- tetragonal hafnia, Y on the Hf site (Y_Hf): r2SCAN displacement of the Y atom from the lattice site (charge +1) 0.10 Å